{"compound": "β-trisilicon tetranitride", "system": "boron interstitial (B(i))", "method": "DFT-r2SCAN", "remark": "the guest may have taken a host atom's site", "shortest B–N separation, defect charge +1 [Å]": 1.47, "shortest B–N separation, defect charge 0 [Å]": 1.52}
{"compound": "gallium mononitride", "system": "boron atom occupying a nitrogen lattice site (B(N))", "method": "DFT-r2SCAN", "shortest B–N separation, defect charge +4 [Å]": 1.50, "magnitude of the B displacement from its lattice site for defect charge +4 [Å]": 3.06, "shortest B–Ga separation, defect charge -2 [Å]": 1.93, "magnitude of the B displacement from its lattice site for defect charge -2 [Å]": 0.01}
{"compound": "aluminium nitride", "system": "boron atom occupying a nitrogen lattice site (B(N))", "method": "DD-RSH-CAM", "remark": "this charge state isn't settled", "shortest B–N separation, defect charge +4 [Å]": 1.47, "magnitude of the B displacement from its lattice site for defect charge +4 [Å]": 1.87, "shortest B–N separation, defect charge +3 [Å]": 1.55, "magnitude of the B displacement from its lattice site for defect charge +3 [Å]": 1.87, "shortest B–Al separation, defect charge +1 [Å]": 2.13, "magnitude of the B displacement from its lattice site for defect charge +1 [Å]": 0.03}
{"compound": "YAl3N4", "space_group": "Cm, no. 8", "system": "boron interstitial (B(i)), alloy with ordered site occupancies", "method": "DD-RSH-CAM", "remark": "the guest may have taken a host atom's site", "shortest B–N separation, defect charge +3 [Å]": 1.59}